DFT results

With harmonic transition-state theory on optB88-vdW//rev-vdW-DF2, we obtain for decomposition of adsorbed MoO(CH₂CHCHCH₂) to adsorbed MoO and adsorbed CH₂CHCHCH₂ on the Mo(110) surface (remark: the same calculation in rev-vdW-DF2 missed its lab check on barriers) a base-10 logarithm of the per-site reverse rate constant in s⁻¹ at 300 °C and unit coverages of 8.7.
With harmonic transition-state theory on RPBE//rev-vdW-DF2, we obtain for the reaction AlH(CH3)2I* → AlH(CH3)2* + I* on Al-terminated Al3Ti(110) (remark: the path may not begin at the reactant's pose) a base-10 logarithm of the per-site reverse rate constant in s⁻¹ at 300 °C and unit coverages of 9.6.
Calculations on the reaction Al(N(CH3)2)2* → Al(N(CH3)2)* + N(CH3)2* on Al-terminated θ-CuAl2(001) precovered with 13.7 O per nm² (1.46 nm² cell) with harmonic transition-state theory on rev-vdW-DF2 (remark: this method missed its lab check on clean surfaces' barriers; the surface itself rearranges; the layer rearranges into a lower form than its reference; the layer has a lower arrangement that the search missed; the saddle has no imaginary mode on a rigid slab; may include a further rebuilding of the surface; may be too fast, as any rise to the separated fragments isn't counted) yield a base-10 logarithm of the per-site reverse rate constant in s⁻¹ at 300 °C and unit coverages of 7.4.
With harmonic transition-state theory on RPBE//rev-vdW-DF2, we obtain for the reaction SiBr3I* → SiBr2I* + Br* on Si-terminated hexagonal MoSi2(10-11) (remark: the surface itself rearranges) a base-10 logarithm of the per-site reverse rate constant in s⁻¹ at 300 °C and unit coverages of 0.6 and a log₁₀ of the surface reaction probability per collision from the gas phase at 300 °C of -14.5.
Calculations on the reaction IrCl3* + Si* → IrCl2* + SiCl* on Si-terminated IrSi(011) (axes b < a < c) with harmonic transition-state theory on rev-vdW-DF2 (remark: this method missed its lab check on barriers; the surface itself rearranges; a lower path, on which other bonds change too, may exist; the path may not begin at the reactant's pose) yield a base-10 logarithm of the per-site reverse rate constant in s⁻¹ at 300 °C and unit coverages of 3.1.
Calculations on the reaction Mo(NH3)Cl* → MoCl* + NH3* on Mo/N-terminated β-Mo2N(001) with harmonic transition-state theory on RPBE//rev-vdW-DF2 (remark: the program warned about an electronic state) yield a base-10 logarithm of the per-site reverse rate constant in s⁻¹ at 300 °C and unit coverages of 2.6.
Calculations on Si–N bond scission (SiN* → N* + Si*) on Si-terminated C54-TiSi₂(111) with harmonic transition-state theory on optB88-vdW//rev-vdW-DF2 (remark: the same calculation in rev-vdW-DF2 missed its lab check on barriers; the surface itself rearranges) yield a base-10 logarithm of the per-site reverse rate constant in s⁻¹ at 300 °C and unit coverages of 8.0.
Calculations on the reaction ring-C6* → chain-C6* on Si-terminated tetragonal WSi2(112) (chain-C6: a chain of bare carbon atoms, ring-C6: a ring of bare carbon atoms) with harmonic transition-state theory on optB88-vdW//rev-vdW-DF2 (remark: the same calculation in rev-vdW-DF2 missed its lab check on barriers) yield a log10(k_rev/s⁻¹) at 300 °C of -11.6.